compound & space group & case & functional & work function [eV] \\
\hline
(110) Y$_{4}$ZnAl$_{3}$ surface & P4/mmm, no. 123 & 12.4 Å film & DFT (LDA) & 3.14 \\
(101) MgHf$_{4}$Zn surface & P4/mmm, no. 123 & 12.2 Å film & vdW-DF-cx & 2.98 \\
Au2LaMgZn2(10-10) & P-3m1 & slab thickness = 11.6 Å & AM05 & 3.77 \\
(100) Ca$_{3}$Ir$_{2}$B surface & C2/c, no. 15 & 9.0 Å film & DFT-HSE06 & 3.10 \\
Pd5Ag2 & C2/c & (110) surface, 9.0 Å film & DFT-PBEsol & 4.82 \\
(001) BaAuGa surface & P2$_{1}$3, no. 198 & 13.8 Å film & HISS & 2.75 \\
(0001) Rh$_{3}$Pt surface & P6$_{3}$/mmc, no. 194 & 8.8 Å film & HISS & 5.26 \\
Mg$_{5}$Rh$_{6}$Bi & - & (010)-oriented slab, about 13 Å thick ({110} on the underlying cubic axes), with Cd for the outermost Mg & DFT (LDA) & 4.89 \\